DFT results

strontium zirconium lead oxide Sr<sub>2</sub>ZrPbO<sub>6</sub> [Pmma]; GGA-PBEsol; mean electronic relative permittivity: 5.147; long-wavelength refractive index (mean over directions): 2.269
cubic sodium tetraselenoantimonate; DFT-LDA (remark: doubtful); mean electronic relative permittivity: 6.778; long-wavelength refractive index (mean over directions): 2.603
ordered AgCl<sub>0.5</sub>I<sub>0.5</sub> [P3m1], +1.5% uniaxial strain along [11-20]; GGA-PBEsol (remark: doubtful); mean electronic relative permittivity: 4.974; long-wavelength refractive index (mean over directions): 2.230
MgZn3O4 [Pm], +1.5% uniaxial strain along [001]; GGA-PBEsol (remark: doubtful); mean electronic relative permittivity: 4.420; long-wavelength refractive index (mean over directions): 2.103
Li2Ta2SeO3 [P3m1]; GGA-PBEsol (remark: doubtful); mean electronic relative permittivity: 9.487; long-wavelength refractive index (mean over directions): 3.080
Rb2CdSnTe4 [I-42m]; AK13; mean electronic relative permittivity: 5.782; long-wavelength refractive index (mean over directions): 2.405
Sr<sub>2</sub>PbO<sub>4</sub> (strontium orthoplumbate) [Cmce]; GGA-PBEsol; mean electronic relative permittivity: 4.734; long-wavelength refractive index (mean over directions): 2.176
GaAl<sub>4</sub>Sb<sub>2</sub>As<sub>3</sub> [I-4m2]; GGA-PBEsol (remark: doubtful); mean electronic relative permittivity: 11.94; long-wavelength refractive index (mean over directions): 3.456
Cs2SCl4Br2 [I4/mmm]; HLE16; mean electronic relative permittivity: 2.839; long-wavelength refractive index (mean over directions): 1.685; birefringence (extraordinary less ordinary index): 0.098
MgGa2GeN4 [Pmm2]; GGA-PBEsol (remark: doubtful); mean electronic relative permittivity: 5.862; long-wavelength refractive index (mean over directions): 2.421
copper bismuth oxide CuBiO<sub>2</sub> [P2<sub>1</sub>/m]; GGA-PBEsol (remark: doubtful); mean electronic relative permittivity: 7.421; long-wavelength refractive index (mean over directions): 2.724
zirconium titanium palladium silicide ZrTiPd<sub>2</sub>Si<sub>2</sub> [R3m]; GGA-PBEsol (remark: doubtful); mean electronic relative permittivity: 19.81; long-wavelength refractive index (mean over directions): 4.451
tin mercury selenide SnHgSe<sub>2</sub> [I-42d]; GGA-PBEsol (remark: doubtful); mean electronic relative permittivity: 12.99; long-wavelength refractive index (mean over directions): 3.604
BaGa<sub>2</sub>Se<sub>2</sub>Te<sub>2</sub> [Cccm]; GGA-PBEsol (remark: doubtful); mean electronic relative permittivity: 7.708; long-wavelength refractive index (mean over directions): 2.776
As<sub>2</sub>S<sub>2</sub>Se [R-3m]; SOGGA (remark: doubtful); mean electronic relative permittivity: 23.49; long-wavelength refractive index (mean over directions): 4.847 [measured: As2S2Se (amorphous): refractive index = 2.55 (at 1550 nm)]
Li-Nb-Rh-Tl compound LiNbRhTl [F-43m]; GGA-PBEsol (remark: doubtful); mean electronic relative permittivity: 27.35; long-wavelength refractive index (mean over directions): 5.230